{"compound": "MgZnO2 (Pmc21) with W replacing 12.5% of the Mg atoms, i.e. 2.6×10²¹ W atoms per cm³", "system": "ordered alloy, periodically repeated neutral dopants, lattice constants fixed at the undoped r2SCAN values, no SOC", "method": "DFT (r2SCAN)", "remark": "not checked against measurements; the host is distorted throughout the cell", "magnetic moment per dopant [μB]": 2, "magnetic moment on W [μB]": 1.32, "magnetic moment on W's neighbors [μB]": 0.24}
{"compound": "R3m γ-InSe with 2% Ge_In (Ge concentration 3.4×10²⁰ cm⁻³)", "system": "bulk van der Waals crystal, ordered neutral dopants on the site next to 3 Se and 1 In in the layer's upper half along z, lattice fixed at undoped-host r2SCAN+rVV10 values, 3m site, without spin-orbit coupling", "method": "r²SCAN on r²SCAN+rVV10 geometries", "remark": "not checked against measurements; another form is close in energy, and other methods may prefer it; its carriers are neither clearly free nor bound", "magnetic moment per dopant [μB]": 0.94, "magnetic moment on Ge [μB]": 0.13, "magnetic moment on Ge's neighbors [μB]": 0.33}